First-principles data

crystal & symmetry & case & functional & remark & result \\
\hline
rhombohedral indium bismuth telluride InBi2Te4 & R-3m, No. 166 & - & DFT-LDA & - & DOS near EF (about ±0.4 eV) 0.336 states/eV per atom \\
Mg4Cu5Zn & P4/mmm & (110) surface, 6.5 Å film & r²SCAN & - & E_vac − EF 4.09 eV \\
tetragonal zirconium nickel silicide ZrNi2Si2 & I4/mmm, No. 139 & nickel-site magnesium, 1 in every 10 substituted & optB88-vdW & - & DOS near EF (about ±0.4 eV) 0.499 states/eV per atom \\
triclinic In3GaB4As6Sb2 & P1, No. 1 & - & LDA+SOC & - & DOS near EF (about ±0.4 eV) 0.131 states/eV per atom \\
orthorhombic lanthanum iridium oxide La3IrO7 & Cmcm, No. 63 & iridium-site platinum, 1 in every 4 substituted & GGA-PBEsol & - & DOS near EF (about ±0.4 eV) 0.340 states/eV per atom; spin polarisation of the electronic states near the Fermi level -29.77 %; total spin magnetic moment of the cell 6.789 μ_B; largest on-site spin moment 0.975 μ_B \\
LaIrAl2 & R3m & (11-20) surface, 10.9 Å film & vdW-DF3-opt2 & doubtful: it includes the strain energy of another functional's geometry & surface formation energy 1.39 J/m² \\
tetragonal intermetallic MgLa2Sn9 & P4/mmm, No. 123 & tin-site lead (site 3 of 4), 1 in every 18 substituted & HSE & doubtful: it includes the strain energy of another functional's geometry & energy of substitution 0.10 eV \\
monoclinic Al7P3As4 & Cm, No. 8 & - & MACE-MPA-0 (machine-learned potential) & - & formation enthalpy -0.55 eV per atom \\